DFT results

Crystal & Symmetry & System & Theory & Remark & Result \\
\hline
initial complex formed between Ta(OH)Br$_{4}$ and H$_{2}$O in the gas phase before protolytic cleavage to Ta(OH)$_{2}$Br$_{3}$ and HBr & - & singlet & ωB97X-D3(BJ) & - & ΔS(298 K, 1 bar) relative to separated reactants -136.8 J/(mol K); total Hirshfeld charge of the reactant 1 fragment -0.22 e \\
α-Al2O3 & R-3c & Zn on Al's site next to a vacancy of Al, charge -2, spin 1, about C1 symmetry, nucleus: Al with 6 O at 1.83 to 1.96 Å, 4.66 Å from the atom with the most spin & DD-PBE0 on HSE06 geometries & the isotropic part lacks core polarization & ²⁷Al isotropic hyperfine coupling constant -10.6 MHz; ²⁷Al anisotropic hyperfine constant b (A∥ = a + 2b) 0.68 MHz \\
amorphous In-Ga-O with In:Ga = 3:1 & - & In atom (bonded to 6 O; 3.52 Å from the defect) at interstitial H (charge -1; as H on metal; nearest metals In at 1.8 Å, In at 1.9 Å, In at 3.0 Å, In at 3.1 Å and In at 3.1 Å) & DFT (r2SCAN) & such values missed their lab check, which had only other elements; a learned potential made the glass; usually not the lowest form at this charge; the sign means little, as η is near 1 & QCC C_Q for In-115 -152 MHz; EFG asymmetry parameter η 0.91 \\
Si0.5Ge0.5(100), with OH on each dimer's Si and H on its Ge, on alternate sides of the row & - & surface O atom (bonded to Si, and to Zn of the adsorbate; level with the adsorbate-free surface's top heavy atom) beside the adsorbed product of the step O-H* + ZnEt2 → O-ZnEt* + C2H6, coverage 0.82 per nm² & r²SCAN ΔSCF on r²SCAN+rVV10 geometries & its lab check passed, but had no case like this; one random arrangement of the alloy; the product may have lower forms & O 1s core-level binding energy (CLBE, from the surface's pre-adsorption vacuum level, aligned to one measured peak) 535.00 eV \\
amorphous indium gallium zinc oxide with an atomic ratio of In:Ga:Zn = 4:1:1 & - & O atom (bonded to 3 In and 1 Ga; to 4 In and 1 Ga without the defect; 2.55 Å from the defect) at an O vacancy holding two H (charge +2; as one H on metal and a hydroxyl; the missing O was bonded to 3 In; nearest metals In at 2.1 Å, In at 2.1 Å, In at 2.2 Å, In at 3.0 Å and In at 3.5 Å) & DFT (r2SCAN) & not checked against measurements; a learned potential made the glass; the structure isn't a minimum in HSE06; without the cell's charged background, about 0.2 eV higher per unit of positive charge; with the core hole its sign may differ & initial-state O 1s core-level shift (CLS) from the mean O binding energy in the defect-free film 0.80 eV; initial-state contribution to the O 1s binding energy shift, referenced to the same atom with no defect present 0.34 eV \\
monoclinic gallium sesquioxide & - & substitutional iron impurity at the gallium site next to a substitutional germanium impurity at the gallium site, charge +1, spin 5/2, on the Ga site with 4 O at a mean 1.84 Å and the Ga site with 6 O at a mean 2.00 Å, about C1 symmetry, nucleus: O with 3 Ga at 1.85 to 2.09 Å and 1 Fe at 2.10 Å, 2.1 Å from the atom with the most spin & hybrid DFT (HSE06) & - & ¹⁷O principal hyperfine coupling constant (smallest in magnitude) -7.00 MHz; intermediate-magnitude principal value of the ¹⁷O hyperfine tensor -7.12 MHz; oxygen-17 hyperfine interaction tensor eigenvalue farthest from zero -14.9 MHz; core-polarization contribution to the ¹⁷O isotropic hyperfine coupling constant 1.89 MHz \\
amorphous In-Zn oxide (In:Zn = 5:1) & - & O atom (bonded to 4 In at 2.10 to 2.17 Å), defect-free, quenched sample 3 & LAK on r²SCAN geometries & such values missed their lab check; a learned potential made the glass & NQCC C_Q for ¹⁷O 1.95 MHz \\
α-cristobalite SiO$_{2}$(101) slab bearing 4.9 single silanols (≡Si-OH) per square nanometer of surface & - & band of the antisymmetric In-O stretch of OH bonded to In (one mode per cell) at the reacting site before the step In-O-H* + HfCl4 → In-O-HfCl3* + HCl (earlier: InMe3 binds at O-H and loses Me as CH4, then H2O replaces the grafted group's Me with OH, releasing CH4 (twice)), 1.6 nm² cell & r²SCAN+rVV10 & such values missed their lab check in r2SCAN+rVV10 & band position (harmonic approximation) 578 cm-1 \\